RPBE on r²SCAN geometries gives Ru-site In in RuSi (ruthenium silicide) (Pm-3m) (remark: not checked against measurements; may not be converged with the cell's size) a solution energy of In relative to bulk In and bulk Ru of 5.21 eV.

DFT (r2SCAN) predicts that Ta-site Ti in Ta<sub>2</sub>C (tantalum carbide) (P-3m1) (rich limits set by the pure elements or spontaneous vacancies, ignoring other compounds) (remark: not checked against measurements) has a solution energy of Ti under Ta-rich conditions, relative to bulk Ti of -0.25 eV and a solution energy of Ti under C-rich conditions, relative to bulk Ti of -1.35 eV.

PBEsol on r²SCAN geometries predicts that interstitial V in Ta4N5 (I4/m) (remark: not checked against measurements) has an E<sub>sol</sub>(V) vs. bulk V of 0.03 eV.

DFT (r2SCAN) predicts that the V_Ta–S complex in Ta<sub>2</sub>N (tantalum nitride) (P-31m) (S next to 5 Ta and 1 N, host N displaced off the lattice sites, including the vacancy's formation, S taken from H2S with release of H2, removed Ta referred to the pure element) (remark: not checked against measurements) has a heat of solution without zero-point correction of 2.51 eV and a zero-point-corrected energy of solution ΔE<sub>sol</sub> of 2.44 eV.

PBEsol on r²SCAN geometries predicts that interstitially incorporated Rh in amorphous GeSe (charge +1, Fermi level at mid-gap, mean over cells' lowest sites) (remark: not checked against measurements; a learned potential made the glass) has a solution energy with bulk rhodium as the reference state of -0.86 eV and a solution energy relative to a free Rh atom of -7.53 eV.

DFT (r2SCAN) predicts that the V_Ru–Cl complex in RuO<sub>2</sub> (ruthenium oxide) (P4<sub>2</sub>/mnm) (Cl next to 1 O, including the vacancy's formation, Cl taken from HCl with release of H2, removed Ru referred to the pure element) (remark: not checked against measurements; run without spin, though r2SCAN would give the crystal moments) has a heat of solution without zero-point correction of 6.71 eV and a zero-point-corrected energy of solution ΔE<sub>sol</sub> of 6.72 eV.

DFT (r2SCAN) gives Mn on O's site in IrO2 (P42/mnm) (rich limits set by the pure elements or spontaneous vacancies, ignoring other compounds) (remark: not checked against measurements) a solution energy of Mn under Ir-rich conditions, relative to bulk Mn of 2.30 eV and a solution energy of Mn under O-rich conditions, relative to bulk Mn of 3.73 eV.

DFT (r2SCAN) predicts that interstitially incorporated Ir in amorphous ZrSiO<sub>4</sub> (charge +2, Fermi level at mid-gap, mean over cells' lowest sites) (remark: not checked against measurements; a learned potential made the glass) has a solution energy with bulk iridium as the reference state of 3.24 eV and a solution energy relative to a free Ir atom of -3.87 eV.

PBE0-D3(BJ) on r²SCAN+rVV10 geometries predicts that one N2 molecule in SnO<sub>2</sub> glass (at one cell's lowest site, centred 1.88 Å from the nearest atom of the undisturbed glass, closest contact N to O 2.39 Å) (remark: not checked against measurements; a learned potential made the glass; for the intact gas, which may also react with the glass) has a ΔE<sub>sol</sub> (free gas → dissolved state, negative if exothermic) of 2.27 eV.

PBEsol on r²SCAN geometries predicts that Si-site Zr in Ti<sub>5</sub>Si<sub>3</sub> (titanium silicide) (P6<sub>3</sub>/mcm) (rich limits set by the pure elements or spontaneous vacancies, ignoring other compounds) (remark: not checked against measurements) has a solution energy of Zr under Ti-rich conditions, relative to bulk Zr of 1.86 eV and a solution energy of Zr under Si-rich conditions, relative to bulk Zr of 4.10 eV.

RPBE on r²SCAN geometries predicts that interstitially incorporated Re in amorphous TaC (relaxed from the largest voids, mean over sites) (remark: not checked against measurements; a learned potential made the glass; the glass settled further at some sites; an estimate, as the glass settled further at some sites) has a solution energy with bulk rhenium as the reference state of 0.18 eV.

DFT (r2SCAN) gives Si-site Ag in NiSi<sub>2</sub> (nickel silicide) (Fm-3m) (remark: not checked against measurements) a solution energy of Ag relative to bulk Ag and bulk Si of 0.25 eV.